| crystal | symmetry | system | theory | remark | result |
|---|---|---|---|---|---|
| H2S on the clean rutile SnO2(110) surface | - | coverage 0.78 per nm², reacted: split into SH (on Sn) and H (on O), 1 S-H bond opened | HSE06-D3//r²SCAN+rVV10 | not checked against measurements; depends on the slab's thickness | reactive adsorption energy from the gas (negative if exothermic) -2.25 eV |
| bare TiN(100) | - | reaction Ru(dmbd)(CO)3 → Ru(dmbd)(CO)2* + CO* (Ru(dmbd)(CO)3 = tricarbonyl(2,3-dimethylbutadiene)ruthenium) at a full inhibitor layer of 3-hexyne (bound by hexyne → C6H9* + ½ H2; 2.8 per nm²), 1.78 nm² cell | r²SCAN+rVV10 | not checked against measurements; an unconfirmed saddle | transition-state energy (relative to the separated reactants) 1.47 eV; shift of the transition-state energy by the inhibitor (inhibited less uninhibited surface, each at its best site) 2.47 eV |
| a-InGaZnO4 (low density, 4.75 g/cc) | - | O atom (bonded to 3 In; 3.05 Å from the defect) at an O vacancy (charge 0; the missing O was bonded to 3 In; nearest metals In at 1.9 Å, In at 2.0 Å, In at 3.0 Å, Zn at 3.3 Å and In at 3.6 Å) | r2SCAN | such values missed their lab check; a learned potential made the glass | quadrupole coupling C_Q of ¹⁷O 4.19 MHz; field-gradient asymmetry η 0.86 |
| silicon (111) surface, fully hydrogen-terminated with one H per top Si atom, after adsorbing 1.7 H per nm² | - | A = 1.15 nm² per surface cell | r²SCAN+rVV10 | a rebuilt layer, which a real surface needn't reach | number of broken back bonds in the cell 1 |
| bare m-HfO2(001) surface | - | ordered monolayer of the phosphonic acid C10H6F17O3P (R-PO(OH)2 → RPO3H* + H*, R = 1H,1H,2H,2H-perfluorodecyl, H* on a surface anion), molecular coverage 2.53 nm⁻², 2 per periodic cell | rev-vdW-DF2 | this kind of calculation missed its lab check; such changes were mostly too negative; protons moved, so the layer isn't quite the equation's product; includes a rearrangement of the surface | change in work function on coating (the step in the vacuum level, with no band bending) -0.65 eV |
| gaseous SnMe2F2⁺ | - | doublet, cation of: difluorodimethyltin | ωB97X-D3(BJ) | - | highest Hirshfeld spin population on one methyl ligand 0.68; Hirshfeld spin population on each F atom 0.03 |
| gaseous SbF2 | - | name: antimony difluoride | CCSD(T)//ωB97X-D3(BJ) | not checked against measurements | vertical ionization energy 8.69 eV; adiabatic ionization energy 8.59 eV; vertical electron affinity 1.24 eV; adiabatic electron affinity 1.40 eV; anion vertical detachment energy 1.52 eV |
| the reaction SiHCH3* → CH3* + SiH* on Si-terminated tetragonal WSi2(112) | - | - | RPBE//rev-vdW-DF2 | the surface itself rearranges | activation barrier from the adsorbed reactant 1.10 eV |
| Ta in place of one Si atom in the top plane of the Si-terminated C54-TiSi2(111) surface | - | axes a < b < c | rev-vdW-DF2 | this method missed its lab check on pure metals; the clean surface is partly reconstructed | substitution energy (Ta taken from solid Ta, Si returned to solid Si) 1.97 eV; segregation energy (from the like site 4.4 Å deep, negative if this site is favored) 0.44 eV |
| CH2CHC* → CHCHC* + H* on Ru(10-15) | - | - | rev-vdW-DF2 | not checked against measurements | reaction energy (each species adsorbed separately) -0.27 eV |
| anatase TiO2 (101) (bulk I41/amd, free-standing slab, 4 cation layers) | - | 2×1 slab model with a 39 Å² cross section, 2 HCl added to each of its two faces | PBEsol on r²SCAN+rVV10 geometries | not checked against measurements; sensitive to the arrangement of H | magnitude of the difference between its faces' vacuum levels 0.00 eV |
| iridium (Ir) | Fm-3m | under uniaxial tension along [211], all other stress components relaxed | r2SCAN | past the first instability in r2SCAN | transverse strain (along [01-1], at 7.5% tensile strain) -1.4 %; transverse strain (along [01-1], at 10% tensile strain) -1.8 %; transverse strain (along [01-1], at 12.5% tensile strain) -2.2 %; transverse strain (along [01-1], at 15% tensile strain) -2.7 %; transverse strain (along [01-1], at 17.5% tensile strain) -3.1 % |
| zinc-blende Ge0.5Si0.5 | - | Zn_i, ordered approximant, 1×10²⁶ neutral defects/m³ | PBEsol (partly with r²SCAN force constants) + T-matrix and Boltzmann transport | the same calculation in r2SCAN missed its lab check; from a small supercell, whose images affect the defect strongly; the real, disordered material conducts heat much less well | lattice thermal conductivity at 300 K (with only the defect's force-constant change, as if it had no mass) 67.4 W/(m K) |
| isolated system of one neutral copper atom and one neutral germanium atom | - | lowest electronic state located, positive if the negative end points away from Ge | scalar-relativistic r²SCAN | - | dipole moment (0.6 Å apart) 1.27 D; dipole moment (0.7 Å apart) 0.25 D; dipole moment (0.8 Å apart) -0.36 D; dipole moment (0.9 Å apart) -0.91 D; dipole moment (1 Å apart) 0.67 D; dipole moment (1.1 Å apart) 0.43 D |
| O-O dimer formed by self-trapped holes (peroxide, defect charge +2) in an amorphous oxide with cation ratio In:Ga:Zn = 1:1:2 | - | on atoms within a few Å of an O site at the top of the valence band, originally bonded to Ga at 1.82 Å, Zn at 1.90 Å, Zn at 2.03 Å, Zn at 2.22 Å, Fermi level at the conduction band minimum, against the perfect film | HISS | a learned potential made the glass; not checked against measurements, and a related check on crystals missed; one site in one model | formation energy (charge +2) 4.58 eV |
| OH-covered Cu2O(100) (5.6 bridging OH per nm²), a model for native Cu oxide | - | reaction Ta(NMe2)5 → Ta(NMe2)4* + NMe2* (with further changes of bonds; Ta(NMe2)5 = pentakis(dimethylamido)tantalum), 1.43 nm² surface unit cell, gas-phase pressure of 10 Pa | transition-state theory on optB88-vdW//r²SCAN+rVV10 | r2SCAN+rVV10 missed its lab check on sticking probabilities; other bonds change too; the product can fall back, so it assumes a further step that takes 1 s; the saddle may be that of another motion; with estimated vibrations | log10 of the net rate per site in s⁻¹, ignoring competing reactions (150 °C) 3.0; log10 of the net rate per site in s⁻¹, ignoring competing reactions (250 °C) 1.6; log10 of the net rate per site in s⁻¹, ignoring competing reactions (350 °C) -0.7; log10 of the net rate per site in s⁻¹, ignoring competing reactions (450 °C) -2.9 |
| an isolated pair of neutral C and Ca atoms | - | lowest electronic state found, relative to the separate atoms | scalar-relativistic MP2 | not checked against measurements | interaction energy (0.1 Å apart) 8948.5 eV; interaction energy (0.125 Å apart) 6295.8 eV; interaction energy (0.15 Å apart) 4660.9 eV; interaction energy (0.2 Å apart) 2784.0 eV; interaction energy (0.25 Å apart) 1767.4 eV; interaction energy (0.3 Å apart) 1173.1 eV |
| non-crystalline In–Ga–Zn oxide with [In]:[Ga]:[Zn] = 2:1:3 | - | O atom (bonded to 2 In and 2 Zn; 3.20 Å from the defect) at interstitial H (charge -1; as H on metal; nearest metals Zn at 1.6 Å, Zn at 1.9 Å, Zn at 2.8 Å, Zn at 3.0 Å and In at 3.1 Å) | r2SCAN | such values missed their lab check; a learned potential made the glass; the structure isn't a minimum in HSE06; usually not the lowest form at this charge | quadrupole coupling C_Q of ¹⁷O -2.38 MHz; field-gradient asymmetry η 0.40 |
| gas-phase reaction Si(nPr)Cl3 + NH3 → Si(nPr)Cl2(NH2) + HCl | - | - | ωB97M(2)//PBE0-D3(BJ) | not checked against measurements; the barrier from the reactants' complex may be much higher | activation enthalpy at 298 K (one step, from separated reactants) 55.5 kJ/mol |
| bare (111)-oriented copper surface | - | surface Cu atom (bonded to H and 9 Cu, and to Si of the adsorbate; 0.1 Å above the adsorbate-free surface's top heavy atom; one of 2 alike) beside the adsorbed product of the step SiH4 → SiH3* + H*, surface coverage 1.14 nm⁻² | PBEsol ΔSCF on r²SCAN+rVV10 geometries | its lab check passed, but had no case like this; the product may have lower forms | core-level Cu 2p3/2 binding energy (from the Fermi level, calibrated to one measured line) 932.95 eV; core-level Cu 2p3/2 binding-energy shift (relative to the substrate's own line) 0.14 eV |
| bcc W(110)/Ta-terminated rocksalt TaN(111)/bcc W(110) heterostructure with a TaN thickness of 11 atomic planes | - | layers given from bottom to top, coincidence supercell of 6:5:6 surface cells, strain ≤ 1.3%, close-packed directions rotated by 19° then 19° from one crystal to the next | RPBE | the same calculation in r2SCAN missed its lab check; an idealized interface | work of adhesion (between the TaN and the upper W) 4.87 J/m² |
| PdAsS | P213 | r2SCAN structure | r²SCAN + Boltzmann transport with a constant mean free path | not checked against measurements | transverse orbital magnetoresistance Δρ/ρ (averaged over three axes, with field times mean free path at 100 T nm) 2.2 %; transverse orbital magnetoresistance Δρ/ρ (averaged over three axes, with field times mean free path at 1000 T nm) 59 %; longitudinal orbital magnetoresistance Δρ/ρ (averaged over three axes, with field times mean free path at 100 T nm) 0.73 %; longitudinal orbital magnetoresistance Δρ/ρ (averaged over three axes, with field times mean free path at 1000 T nm) 14 % |
| rhodium aluminide (RhAl) | Pm-3m | 1/2[1-11](110) slip, biaxially compressed by 2% in the plane | r2SCAN | not checked against measurements | greatest restoring stress (relaxed only along the normal) 12.50 GPa; fault energy after the whole slip (relaxed only along the normal) 1190 mJ/m² |
| single Ru atom on freestanding pristine monolayer TiS2 in the 1T phase | - | TS for passing through the sheet | r²SCAN+rVV10 | - | distance from the sheet's mid-plane 0.43 Å; Bader charge of Ru 0.23 e; Hirshfeld moment of Ru 0.39 μB; net spin moment 0 μB; shortest Ru-S distance 2.26 Å; shortest Ru-Ti distance 2.43 Å |
| reaction PdOF(g) + e⁻ → PdO⁺(g) + F⁻(g) + e⁻ | - | - | B2GP-PLYP-D3(BJ)//ωB97X-D3(BJ) | not checked against measurements | thermochemical threshold energy at 0 K 9.52 eV |
| gas-phase dissociative attachment (e + Rh(NO) → NO + Rh⁻) | - | - | PBE0-D3(BJ)//ωB97X-D3(BJ) | not checked against measurements; an atom's spin-orbit lowering may be too small | thermochemical threshold energy at 0 K 1.51 eV |
| Rh2Si | Pnma | Rh-rich by 0.2 at.% | PBEsol + dilute-defect thermodynamics | the same calculation in r2SCAN missed its lab check on diffusion in compounds | effective activation energy at 300 °C of diffusion by the Rh vacancy, formation plus migration (along a) 3.74 eV; effective activation energy at 300 °C of diffusion by the Si vacancy, formation plus migration (along a) 3.48 eV; effective activation energy at 300 °C of diffusion by the Si antisite-vacancy pair, formation plus migration (along a) 7.31 eV; effective activation energy at 300 °C of diffusion by the Rh interstitial, formation plus migration (along a) 4.34 eV; effective activation energy at 300 °C of diffusion by the Si interstitial, formation plus migration (along a) 5.71 eV |
| cation–anion codoped Pca2₁ ZrO2 (Y on 6.25% of cation sites, F on 3.12% of anion sites) | - | at zero stress, one Zr30Y2O62F2 SQS realization, spatially uniform switching, roles of polar and spacer layers exchanged | PBEsol | not checked against measurements | switching barrier 56.0 meV per formula unit; energy of the reversed state relative to the start, with the dopants left in place 35.4 meV per formula unit; spontaneous polarization (half the charge switched along c) 51.2 μC/cm² |
| the intermediate in the aqueous cleavage of the Ga-N bond of [Ga(OH)3-NH2]⁻ (a cluster model of GaN in an alkali) by H2O2 (keeping its O-O bond) | - | 3 further explicit waters, etchant at 1 mol/L, a path on which the metal first binds the new group; at this point: with the bond whole and a new group other than water on the metal | B3LYP-D4/C-PCM | - | Ga-N distance (bond to the leaving group) 2.123 Å |
| reaction iPr-amd* → CH3CH(CH3)NC(CH2)NCH(CH3)CH3* + H* on Ni/Si-terminated NiSi(111) | - | iPr-amd: N,N'-diisopropylacetamidinate | harmonic transition-state theory on rev-vdW-DF2 | this method missed its lab check on barriers | log10 of the forward rate constant in s⁻¹ (200 °C) 0.5; log10 of the forward rate constant in s⁻¹ (300 °C) 2.7; log10 of the forward rate constant in s⁻¹ (400 °C) 4.3; log10 of the backward rate constant in s⁻¹ (300 °C, per site at unit coverages) 3.1 |
| negative-ion formation pathway Al(OSiH3) + e⁻ → SiH3O⁻ + Al in the gas phase | - | - | B2GP-PLYP-D3(BJ)//ωB97X-D3(BJ) | not checked against measurements | thermochemical threshold energy at 0 K 2.78 eV |
| selenium on the nitrogen site in freestanding monolayer h-BN | - | - | r²SCAN+rVV10 | depends on the cell's size; a lower bound, as the guest's own compounds aren't counted; not checked against measurements | formation energy when neutral (B-rich, with Se from solid Se) 3.06 eV; formation energy when neutral (N-rich, with Se from solid Se) 5.75 eV |